Formula  System  Theory  Remark  Result
amorphous In-Ga-Zn oxide (In:Ga:Zn = 1:4:1)  Ga atom (neighbours O at 1.85, 1.85, 1.89 and 1.89 Å; nearest metal Ga at 2.98 Å; 2.15 Å from the defect) at an O vacancy (charge +2; the missing O was bonded to 1 In and 2 Ga; nearest metals Ga at 1.7 Å, Ga at 2.1 Å, In at 2.8 Å, Zn at 3.0 Å and Ga at 3.4 Å)  HSE06 on r2SCAN geometries  such values missed their lab check; a learned potential made the glass; the sign means little, as η is near 1  nuclear quadrupole coupling constant C_Q of ⁷¹Ga 22.9 MHz; ηQ 0.94
amorphous InGaZnO4 of low density (5.24 g/cm³)  Ga atom (bonded to 4 O; 2.72 Å from the defect) at interstitial H (charge -1; as H on metal; nearest metals In at 1.7 Å, Ga at 2.7 Å, Zn at 3.0 Å, Zn at 3.3 Å and Ga at 3.5 Å)  LAK on r2SCAN geometries  such values missed their lab check; a learned potential made the glass; usually not the lowest form at this charge  nuclear quadrupole coupling constant C_Q of ⁷¹Ga 14.8 MHz
non-crystalline In–Ga–Zn oxide with [In]:[Ga]:[Zn] = 2:1:1  Ga atom (bonded to 4 O; 2.80 Å from the defect) at an O vacancy holding two H (charge +2; as one H on metal and a hydroxyl; the missing O was bonded to 2 Ga and 1 Zn; nearest metals Ga at 1.8 Å, Ga at 1.9 Å, Zn at 2.1 Å, Ga at 2.5 Å and Ga at 3.7 Å)  LAK on r2SCAN geometries  such values missed their lab check; a learned potential made the glass  nuclear quadrupole coupling constant C_Q of ⁷¹Ga 21.2 MHz
non-crystalline In–Ga–Zn oxide with [In]:[Ga]:[Zn] = 2:2:1  Ga atom (bonded to 4 O; 3.33 Å from the defect) at interstitial H (charge -1; as H on metal; nearest metals In at 1.8 Å, Ga at 2.7 Å, In at 2.9 Å, Ga at 3.3 Å and Ga at 3.7 Å)  LAK on r2SCAN geometries  such values missed their lab check; a learned potential made the glass; usually not the lowest form at this charge; includes a lasting rearrangement of the glass  nuclear quadrupole coupling constant C_Q of ⁷¹Ga 13.4 MHz
amorphous gallium-zinc oxide (2:1 Ga:Zn)  Ga atom (bonded to 5 O and 1 H; to 5 O without the defect; 1.76 Å from the defect) at interstitial H (charge -1; as H on metal; nearest metals Ga at 1.7 Å, Ga at 1.8 Å, Ga at 3.2 Å, Ga at 3.3 Å and Ga at 3.6 Å)  HSE06 on r2SCAN geometries  such values missed their lab check; a learned potential made the glass; usually not the lowest form at this charge; includes a lasting rearrangement of the glass  nuclear quadrupole coupling constant C_Q of ⁷¹Ga 11.2 MHz
non-crystalline In–Ga–Zn oxide with [In]:[Ga]:[Zn] = 1:3:2  Ga atom (bonded to 5 O at 1.85 to 2.24 Å), no defects, quench #2  r²SCAN  such values missed their lab check; a learned potential made the glass  nuclear quadrupole coupling constant C_Q of ⁷¹Ga -16.6 MHz; ηQ 0.78
non-crystalline In–Ga–Zn oxide with [In]:[Ga]:[Zn] = 1:2:1  Ga atom (bonded to 4 O; 3.78 Å from the defect) at interstitial H (charge +1; as a hydroxyl; nearest metals Zn at 2.4 Å, Ga at 2.4 Å, In at 2.4 Å, Ga at 2.8 Å and In at 2.8 Å)  r²SCAN  such values missed their lab check; a learned potential made the glass  nuclear quadrupole coupling constant C_Q of ⁷¹Ga 5.1 MHz; ηQ 0.85
amorphous Ga2O3  Ga atom (bonded to 5 O; 2.97 Å from the defect) at interstitial H (charge -1; as H on metal; nearest metals Ga at 1.5 Å, Ga at 2.9 Å, Ga at 2.9 Å, Ga at 3.0 Å and Ga at 3.0 Å)  r²SCAN  such values missed their lab check; a learned potential made the glass; usually not the lowest form at this charge; includes a lasting rearrangement of the glass  nuclear quadrupole coupling constant C_Q of ⁷¹Ga 17.3 MHz; ηQ 0.66